Calculated properties

## zinc-blende AsB, vanadium substituting for B, total spin moment of 2 μB in the 0 charge state and 3 μB in the -1 charge state, with a metastable structure in the -1 charge state
r2SCAN results
remark: one charge would lose its carrier to a band; such values missed their lab check
relaxation energy in charge state 0, from the equilibrium geometry of charge state -1: 0.22 eV
Huang–Rhys factor in charge state 0, starting from the geometry of charge state -1: 15
ħω_eff, charge state q = 0, along the 0/-1 configuration coordinate: 15 meV
relaxation energy in charge state -1, from the equilibrium geometry of charge state 0: 0.16 eV
Huang–Rhys factor in charge state -1, starting from the geometry of charge state 0: 12
ħω_eff, charge state q = -1, along the 0/-1 configuration coordinate: 14 meV

## acetylacetone (enol) adsorbed on GaAs(100)-(2×2), ending in As dimers with one H each, intact molecule, surface coverage 0.78 nm^-2
rev-vdW-DF2//r²SCAN+rVV10 results
remark: not checked against measurements
E_ad (negative values indicate attraction to the surface): -0.53 eV

## interstitial oxygen near the interfaces of a Hf0.5Zr0.5O2/SiO2 bilayer dielectric on Si(001), 0.3 Å into the amorphous Hf0.5Zr0.5O2 from interface 2, the first interface of SiO2 with Hf0.5Zr0.5O2, bonded to 1 Hf + 1 O + 1 Zr at charge 0, bonded to 1 Si + 1 Zr at charge -2
TASK results
remark: one site in one model; shallow levels aren't counted; the defect moves or rebonds away from this site
single stable charge state over the full range of E_F in the Si gap: -2 e

## monoclinic-phase HfO2(-111) without adsorbates, one impact of a neutral 25 eV O atom, incidence ⊥ surface, O 0.80 Å off the incident axis at depth 1.2 Å, Hf 1.59 Å off it at depth 1.2 Å, slab T = 0 K, depth from the top host atom (+ below, − above)
r²SCAN molecular dynamics results
remark: one trajectory, not a mean
instantaneous projectile kinetic energy (t = 19.4 fs): 15.01 eV
instantaneous projectile kinetic energy (t = 23.8 fs): 11.83 eV
instantaneous projectile kinetic energy (t = 40.4 fs): 7.48 eV
instantaneous projectile kinetic energy (t = 70.1 fs): 2.16 eV
instantaneous projectile kinetic energy (t = 105.3 fs): 0.31 eV
instantaneous projectile kinetic energy (t = 218.6 fs): 0.00 eV

## orthorhombic NiSi (Pnma, no. 62), Sc diffusing by the vacancy mechanism, substitutional on the Ni site, paired with a Ni vacancy, b < a < c setting
PBEsol on r²SCAN geometries results
remark: not checked against measurements; an upper bound; activation energies built on it missed their lab check
energy barrier for migration parallel to [010]: 2.51 eV
upper bound on the migration barrier for three-dimensional diffusion: 3.11 eV
E_saddle,max (solute hops) − E_min (solute–vacancy pair): 0.64 eV

## rearranged amorphous SiO2 surface with free OH at an adsorbed HF coverage of 5.5 nm⁻², 1.45 nm² slab cell
r²SCAN+rVV10 results
remark: a rebuilt layer, which a real surface needn't reach; one patch of a glass that a learned potential made
mean Bader charge on the unmodified surface, lifted O bonded to 2 added H: -1.67 e
mean Bader charge of lifted surface O bonded to 2 H from the added atoms, after modification: -1.22 e

## the reaction Ni(iPr-amd)2(g) + 2 SiH2I2(g) → NiSi2(s) + 2 CH3CH(CH3)NCHCH3(g) + 2 C2H2(g) + 2 HCN(g) + 3 H2(g) + 4 HI(g), iPr-amd: N,N'-diisopropylacetamidinate
rev-vdW-DF2 results
remark: this method missed its lab check, putting depositions too far uphill
reaction energy (electronic): 10.71 eV
thermodynamic driving force as ΔG of reaction at 200 °C, each gas at 1 bar: 2.36 eV
thermodynamic driving force as ΔG of reaction at 300 °C, each gas at 1 bar: 0.90 eV
thermodynamic driving force as ΔG of reaction at 400 °C, each gas at 1 bar: -0.56 eV

## indium zinc oxide (amorphous, 5 In per 1 Zn), O atom (neighbours Zn at 1.91 Å (which has 4 O), In at 2.11 Å (6 O), In at 2.15 Å (6 O)), 1 eV broadening applied, energies calibrated with the experimental ZnO peak, for defect-free quenched realization 5 after reorganising to a lower-energy structure
r²SCAN with half a core hole results
remark: not checked against measurements; a learned potential made the glass
cross section at the 1st of 3 maxima in the O K-edge NEXAFS spectrum: 0.99 Mb
σ_abs at O K-edge peak 2 of 3: 1.13 Mb
O K-edge XANES intensity at the top of peak 3 of 3 (as a cross section): 0.38 Mb

## AlH3(N(CH3)3) adsorbed on Al/Ir-terminated IrAl(110) precovered with 9.8 F per nm², slab cell with a surface area of 1.02 nm²
rev-vdW-DF2 results
remark: the surface itself rearranges; a bond is so stretched that an adsorbate may be little more than its pieces; the layer rearranges into a lower form than its reference; it may split as it lands; the layer has a lower arrangement that the search missed; the search may have missed a lower arrangement of the layer; may include a further rebuilding of the surface
sum of net atomic Bader charges over the adsorbate: 1.07 e
Δφ on adsorption: -1.89 eV
highest unscaled harmonic adsorbate frequency ω_max: 3085 1/cm

## amorphous In-Ga-Zn oxide (In:Ga:Zn = 3:2:1), Zn atom (bonded to 4 O; 3.92 Å from the defect) at interstitial H (charge -1; as a hydroxyl; nearest metals Ga at 2.5 Å, In at 2.6 Å, Zn at 2.6 Å, Zn at 3.0 Å and In at 3.1 Å)
LAK on r²SCAN geometries results
remark: such values missed their lab check; a learned potential made the glass; it may ionize in a larger cell; metals trap two of the electrons, and in HSE06 such forms are almost never as stable as charge +1; includes a lasting rearrangement of the glass
⁶⁷Zn quadrupole coupling constant (C_Q): -21.8 MHz

## 2H-Se2W, W vacancy defect (VW), total spin moment of 2 μB in the 0 charge state and 3 μB in the -1 charge state, with a metastable structure in the 0 charge state
HSE06 results
remark: the spin is unsure; the carrier changes its orbital on the way; from an extrapolated curve; such barriers missed their lab check, and real ones can be far lower
hole capture barrier E_b (classical, CCD, initial charge state q = -1): 0.59 eV

## hexagonal La2O3 (P-3m1, no. 164), Bi substituting for La (BiLa), defect charge of -2
r2SCAN results
remark: such values missed their lab check; metastable, as the same atoms form a lower defect
O 1s binding-energy shift from the defect-free crystal in the initial-state approximation (average of 2 atoms 2.3 Å from the defect center): -0.08 eV
initial-state O 1s ΔBE referenced to the defect-free host (1 atom, distance to defect center 2.5 Å, algebraic minimum over 2 nonequivalent sites at that distance): -0.08 eV
initial-state chemical shift of the oxygen 1s binding energy, referenced to the perfect lattice, for the atom with the higher value of 2 distinct kinds lying 2.5 Å from the centre of the defect: 0.23 eV
O 1s binding energy shift relative to defect-free bulk in the initial-state approximation (single atom 3.4 Å from the defect centre): -0.59 eV
O 1s binding-energy shift from the defect-free crystal in the initial-state approximation (average of 2 atoms 3.7 Å from the defect center): -0.47 eV
O 1s binding-energy shift from the defect-free crystal in the initial-state approximation (average of 2 atoms 3.9 Å from the defect center): -0.15 eV

## splitting of chemisorbed CNH2 into adsorbed CNH and a hydrogen adatom on Si-terminated Mo5Si3(110)
harmonic transition-state theory on optB88-vdW//rev-vdW-DF2 results
remark: the same calculation in rev-vdW-DF2 missed its lab check on barriers
log10(k_1/s⁻¹), forward step, T = 200 °C: -2.2
log10(k_1/s⁻¹), forward step, T = 300 °C: 0.4
log10(k_1/s⁻¹), forward step, T = 400 °C: 2.2
log10 of the reverse rate constant in s⁻¹ at 300 °C, per site at unit coverages: 2.6

## hydroxylated (111) surface of MgO with a bridging OH coverage of 13.1 nm⁻², Zr atom (bonded to 4 Cl, and to 3 O of the surface) of intact adsorbed ZrCl4, coverage = 1.09/nm2
PBEsol ΔSCF on r²SCAN+rVV10 geometries results
remark: not checked against measurements; less sure for a transition metal in a compound
Zr 3d5/2 core-level shift with respect to Zr bound to 4 Cl atoms in gaseous ZrCl4: -4.35 eV

## a-In–Ga–Zn–O with cation ratio In:Ga:Zn = 2:1:2, O atom (neighbours Ga at 1.88 Å (which has 4 O), Zn at 1.92 Å (3 O), In at 2.06 Å (4 O); 2.83 Å from the defect) at an O vacancy (charge +2; the missing O was bonded to 2 In and 1 Zn; nearest metals In at 2.2 Å, In at 2.3 Å, Zn at 2.5 Å, Zn at 2.9 Å and Ga at 3.5 Å), 1 eV line broadening, absolute energy scale set by the measured peak of ZnO
r²SCAN with half a core hole results
remark: such values missed their lab check; a learned potential made the glass
leading-edge position of the O K-edge XAS at σ_abs = 0.25 Mb: 531.60 eV
O K-edge absorption centroid position in the 528–548 eV window: 538.52 eV
energy of the 1st of 2 peaks in the oxygen K-edge X-ray absorption spectrum: 537.0 eV
photon energy of O K-edge absorption peak 2 of 2: 545.4 eV

## porous organosilicate glass (SiCOH) with two methyl groups to three Si (modelled as Si27C18O45H54), reaction Si-O + CH3OH → Si-OCH3 + H-O of one molecule with one Si-O bond, at one 1.61 Å bond picked as typical, with the attacked Si bonded to 4 O, and the leaving O to 2 Si at an angle of 143° to the bond
r²SCAN+rVV10 results
remark: barely checked against measurements; the glass is a bond-switching model; probably about 0.2 eV too low, to judge by coupled cluster on molecules; the highest of 2 saddles
transition state energy E_TS (referenced to the free gas and pristine glass): 1.22 eV
barrier height from the molecule's lowest-energy configuration adjacent to the bond: 1.75 eV